Computed values

tetragonal TiMnSr₂O₆ (space group P4/mmm) was studied in r2SCAN+U, where its bulk modulus divided by modulus of rigidity equals 1.49, its vl equals 8.09 km/s, its transverse wave speed cT equals 4.81 km/s, its Debye-averaged speed of sound equals 5.33 km/s, its Debye characteristic temperature equals 704 K and its κ_min equals 1.9 W/m·K.
Within r2SCAN, Sc4GaSiC2 (space group P-6m2) is found to have a plasma frequency of 4.41 eV, an rms electron group velocity at EF of 6.55 ×10⁵ m/s, an interconnect figure of merit ρλ of 21.4 ×10⁻¹⁶ Ω m², a minimum plasma energy ħω_p of 0.33 eV, a Drude plasma energy (maximum over directions) of 5.40 eV and a ρλ product along the best axis of 14.3 ×10⁻¹⁶ Ω m².
Within r2SCAN+rVV10, tetragonal InRb₄AsCl₁₂ (space group P4/mmm) is found to have a magnitude of CQ(In) of 49.4 MHz, a highest In NQR frequency of 8.23 MHz, an EFG Vzz (As) of -1.20 ×10²¹ V/m², an EFG asymmetry parameter η at the As site of 0.00, a magnitude of CQ(As) of 9.02 MHz and a highest As NQR frequency of 4.51 MHz.
Within r2SCAN+U, monoclinic CoSr₂O₄ (space group C2/m) is found to have a PDOS(EF) of strontium 4d orbitals per eV per atom of Sr of 0.004, a PDOS(EF) of cobalt 3d orbitals per eV per atom of Co of 0.070 and a PDOS(EF) of oxygen 2p orbitals per eV per atom of O of 0.060.
triclinic C₁₃H₁₂CrO₅ (space group P-1) was studied in r2SCAN+rVV10, where its E_above_hull equals 305 meV per atom, its E_coh per atom equals 5.03 eV atom⁻¹ and its volumetric mass density equals 1.70 g/cm^3.
tetragonal CuVSb (space group P4/nmm) was studied in r2SCAN, where its magnitude of CQ(Cu) equals 4.62 MHz, its highest Cu NQR frequency equals 2.31 MHz, its EFG Vzz (Sb) equals -10.4 ×10²¹ V/m², its EFG asymmetry parameter η at the Sb site equals 0.00, its magnitude of CQ(Sb) equals 136 MHz and its highest Sb NQR frequency equals 40.9 MHz.
monoclinic BiSe₂ (space group C2/m) was studied in HSE06, where its calculated energy band gap equals 1.24 eV.
The 121Sb Mössbauer spectrum of Ga8SbAs7 (space group F-43m) was studied in r2SCAN, where its δIS (Sb, rel. to InSb) equals 1.19 mm/s and its e²qQ for Sb equals 0.00 mm/s.
Within r2SCAN+rVV10 shifted to the HSE06 gap, orthorhombic C₆H₃OP (space group Pnma) is found to have an E_onset (direct absorption, α = 1/μm) of 5.06 eV, a calculated offset of the absorption onset above the band gap of 0.31 eV, an E_onset (direct absorption, α = 10/μm) of 5.36 eV, an α_direct at λ = 589 nm of 0.00 per μm and a photovoltaic efficiency limit of a 0.5 μm film from direct optical transitions of 0.0 %.
Ti6ZnSn (space group P-6m2) was studied in r2SCAN, where its L* value equals 79, its CIE a* equals 1, its CIELAB b* (+ yellow, − blue) equals 4 and its chroma in the CIE L*a*b* colour space equals 4.
Within r2SCAN+U, PbInPuBr6 (space group P-31c) is found to have a Bader partial charge averaged over Pb sites of 1.22 e, a Bader partial charge averaged over In sites of 0.79 e, a Bader partial charge averaged over Pu sites of 1.94 e and a Bader partial charge averaged over Br sites of -0.66 e.
Within r2SCAN+rVV10, monoclinic HgAg₂SiTe₃Se (space group Cm) is found to have a me* of 0.17 m₀.